compound	space group	case	method	remark	result
tetragonal HfTa2WO10	P4mm	sheared by +3.6% between the [110] and [001] axes	PBEsol	-	frequency of the lowest Γ-point optical mode (negative values denote imaginary frequencies) 28.62 1/cm
cubic zinc hexafluorotitanate	Fm-3m	under biaxial strain of +1.5% in the (001) plane	r²SCAN	without LO-TO splitting	ω_max(Γ) 664 1/cm
In4AlSb5	I-4m2	-	MACE-MPA-0+D3(BJ) (machine-learned potential)	-	Voigt–Reuss–Hill shear modulus 18.46 GPa; Hill-averaged Young's modulus 48.98 GPa; C11 79.09 GPa; C12 22.17 GPa; C13 40.37 GPa; C33 60.22 GPa
Sc2InAl2N5	R-3m	at 8 GPa	PBEsol	-	V/N 10.0 A^3/atom
trigonal GeGaSbSe	P3m1	-	SevenNet-l3i5+D3(BJ) (machine-learned potential)	-	frequency of the lowest Γ-point optical mode (negative values denote imaginary frequencies) 41.01 1/cm
monoclinic Sr4AsSbBr2	P2/m	-	r²SCAN	-	V/N 35.2 A^3/atom
rhombohedral Y2InO	R-3m	-	PBEsol	-	compression modulus 92 GPa
cubic CrNi5	F-43m	-	HSE06	not the ground state	theoretical energy band gap 0.00 eV
Sc2AuGa3	P3m1	-	r²SCAN	-	a-axis lattice constant 4.324 Å; c-axis lattice parameter 6.775 Å; ρ 7.508 g/cm³; mean nearest-neighbor separation 2.661 Å
orthorhombic HfZr2O	Cmmm	-	MACE-MPA-0 (machine-learned potential)	-	compression modulus 165 GPa
rhombohedral BaZn2Ni	R3m	-	LDA	-	theoretical energy band gap 0.00 eV
tetragonal Au2HgGeTe4	I-42m	uniaxial strain ε = -1% along [100]	r²SCAN	without LO-TO splitting	ω_max(Γ) 207 1/cm
monoclinic Ac4N2O2BrCl	Cm	-	r2SCAN+D3(BJ)-ATM	doubtful: it includes the strain energy of another functional's geometry	energy of mixing ΔE_mix (reference states: Ac2NOCl and Ac2NOBr, both in space group P3m1) 3.962 meV/atom
rhombohedral AlB4N4P	R3m	sheared by +2.4% between the [11-20] and [1-100] axes	HISS	doubtful	theoretical energy band gap 0.74 eV
cubic MnSnF6	Fm-3m	-	r²SCAN	not the ground state; doubtful: two programs disagree under PBEsol	theoretical energy band gap 1.91 eV
monoclinic TaTiMo2	C2/m	-	SevenNet-0 (machine-learned potential)	-	frequency of the lowest Γ-point optical mode (negative values denote imaginary frequencies) 78.17 1/cm
rhombohedral CdAt2	R-3m	-	rVV10	-	E_f -0.60 eV per atom
orthorhombic Zn3Y6Al2In	Immm	-	r²SCAN	-	frequency of the lowest Γ-point optical mode (negative values denote imaginary frequencies) 47.09 1/cm
hexagonal RbZnSb	P-6m2	-	PET-MAD-S 1.6 (machine-learned potential)	-	compression modulus 27 GPa
orthorhombic NaLi2O9	Imm2	-	r²SCAN	-	V/N 10.4 A^3/atom
tetragonal BeHg2Zn2Se5	I-4m2	-	PBEsol	-	hole effective mass (harmonic mean over directions) 0.110 mₑ; Voigt–Reuss–Hill shear modulus 23.67 GPa; Hill-averaged Young's modulus 62.92 GPa; C11 96.50 GPa; C12 32.74 GPa
stannite copper zinc germanium selenide	-	sheared by +5.4% between the [001] and [100] axes	LDA	-	strain-induced change in total energy 8.169 meV/atom; shearing stress 2.338 GPa
tetragonal LaPtSi	I4_1md	under biaxial strain of -1.5% in the (001) plane	PET-OMat-S (machine-learned potential)	-	frequency of the lowest Γ-point optical mode (negative values denote imaginary frequencies) 67.43 1/cm
trigonal Zr2N	P-3m1	-	HSEsol	-	theoretical energy band gap 0.00 eV